orthorhombic magnesium heptaboride (MgB7) in #74, (011) slab
functional: r2SCAN+rVV10
surface energy: 3.00 J/m²

orthorhombic HfTa3Si2 in #42
functional: r2SCAN meta-GGA
bulk modulus: 206 GPa